DFT results

Q: What does r2SCAN+U+rVV10 give for InCrF4 in C2/m (for T = 300 K)?
A: The median phonon mean free path for heat conduction is 4.0 nm, the median heat-carrier speed is 2.8 km/s and the median phonon scattering time for heat-carrying modes is 1.1 ps.

Q: What does r2SCAN+rVV10 give for SrIn2Se2S2 in Cccm?
A: The rms displacement of Sr along the a axis at 298 K is 0.130 angstrom, the square root of the b-axis mean-square displacement of Sr at 298 K is 0.110 angstrom, the Sr c-axis RMS displacement at 298 K is 0.114 angstrom, the rms displacement of In along the a axis at 298 K is 0.089 angstrom, the square root of the b-axis mean-square displacement of In at 298 K is 0.129 angstrom and the In c-axis RMS displacement at 298 K is 0.126 angstrom.